First-principles data

[r²SCAN] Ca2IrN2 in I4/mmm: R at λ = 450 nm = 45 %, R at λ = 550 nm = 42 %, R at λ = 633 nm = 38 %, R at λ = 650 nm = 37 %
[r²SCAN] YZrRh2 in P4/mmm: R at λ = 450 nm = 37 %, R at λ = 550 nm = 41 %, R at λ = 633 nm = 49 %, R at λ = 650 nm = 50 %
[r²SCAN] Sc2CoNi in P4/mmm: R at λ = 450 nm = 44 %, R at λ = 550 nm = 40 %, R at λ = 633 nm = 40 %, R at λ = 650 nm = 41 %
[r²SCAN] CaPd2Sb in Pnma: R at λ = 450 nm = 48 %, R at λ = 550 nm = 51 %, R at λ = 633 nm = 50 %, R at λ = 650 nm = 50 %
[r²SCAN] AgGaAl2 in C2/c: R at λ = 450 nm = 79 %, R at λ = 550 nm = 78 %, R at λ = 633 nm = 79 %, R at λ = 650 nm = 79 %
[r²SCAN] BaPt2GeBi in P21/m: R at λ = 450 nm = 40 %, R at λ = 550 nm = 53 %, R at λ = 633 nm = 52 %, R at λ = 650 nm = 52 %
[r²SCAN] Rh2IrGe4 in C2/m: R at λ = 450 nm = 46 %, R at λ = 550 nm = 49 %, R at λ = 633 nm = 48 %, R at λ = 650 nm = 48 %
[r²SCAN] Ta5Nb4Au in P4/mmm: R at λ = 450 nm = 48 %, R at λ = 550 nm = 52 %, R at λ = 633 nm = 58 %, R at λ = 650 nm = 62 %
[r²SCAN] PdCuIn4 in I422: R at λ = 450 nm = 69 %, R at λ = 550 nm = 69 %, R at λ = 633 nm = 69 %, R at λ = 650 nm = 70 %
[r²SCAN] MgPd6Te in P4/mmm: R at λ = 450 nm = 58 %, R at λ = 550 nm = 61 %, R at λ = 633 nm = 60 %, R at λ = 650 nm = 60 %
[r²SCAN] Bi2HfF11 in Ibam: R at λ = 450 nm = 4 %, R at λ = 550 nm = 3 %, R at λ = 633 nm = 5 %, R at λ = 650 nm = 7 %
[r²SCAN] Y4ZnSe3 in I4/mmm: R at λ = 450 nm = 34 %, R at λ = 550 nm = 37 %, R at λ = 633 nm = 40 %, R at λ = 650 nm = 42 %